DFT results

Formula & Case & Theory & Remark & Result \\
\hline
polar Pca2₁ phase of Hf$_{0.5}$Zr$_{0.5}$O$_2$ with 6.25 cat.% La and compensating vacancies on 1.56% of O sites & (001) film, +3% biaxial strain, Hf$_{15}$Zr$_{15}$La$_2$O$_{63}$ SQS cell, single domain, axis 1 = long axis, axis 3 ∥ P (fluorite reference) & DFT (LDA) & not checked against measurements & elastic stiffness C$_{11}$ 207 GPa; elastic stiffness C$_{22}$ 328 GPa; elastic stiffness C$_{33}$ 312 GPa; elastic stiffness C$_{23}$ 101 GPa; elastic stiffness C$_{13}$ 68 GPa; elastic stiffness C$_{12}$ 54 GPa \\
wurtzite Al0.67Sc0.33N with Y on 8.33% of the cation sites & (0001) film at +1% biaxial strain, one quasi-random Al28Sc16Y4N48 cell, single domain & DFT (LDA) & not checked against measurements & elastic stiffness C$_{11}$ 274 GPa; elastic stiffness C$_{12}$ 156 GPa; elastic stiffness C$_{13}$ 139 GPa; elastic stiffness C$_{33}$ 154 GPa; elastic stiffness C$_{44}$ 105 GPa \\